Simulation summary

1. amorphous TaB₂ with one added Mg atom, relaxed from the largest voids, mean over sites: PBEsol on r2SCAN geometries (remark: the same calculation in r2SCAN missed its lab check; a learned potential made the glass; other atoms move most in some hops; some hops don't start from their lowest state; single hops understate the barrier to diffusion) lowest barrier for a single hop 1.88 eV, transition-state solution energy for the easiest hop, relative to bulk magnesium 3.03 eV